Calculated properties

* orthorhombic PbGeSSe in Pmm2: DFT-LDA (remark: doubtful: it includes the strain energy of another functional's geometry) formation energy from the elements -0.41 eV atom⁻¹
* orthorhombic Ag<sub>2</sub>S in Cmcm, +1.5% strain applied along the [100] axis: MACE-MPA-0+D3(BJ) (machine-learned potential) (remark: doubtful: it relaxed to a cell whose proportions differ from the given one's by over 8%) strain energy 0.907 meV atom⁻¹, uniaxial stress (tension positive) 1.005 GPa